Crystal & System & Functional & Bader charge of the reacting La atom at the transition state [e] & Bader charge of the reacting F atom at the transition state [e] & Bader charge of the reacting Al atom at the transition state [e] & Bader charge of the reacting C atom at the transition state [e] \\
\hline
(0001) LaF3 & ligand transfer F* + AlCl(CH3)2 → CH3* + AlFCl(CH3), which hands CH3 to a top La atom (originally bonded to 9 F; already with 2 CH3 in place of as many F), 1.33 nm² supercell & r2SCAN+rVV10 & 2.26 & -0.88 & 2.44 & -0.54 \\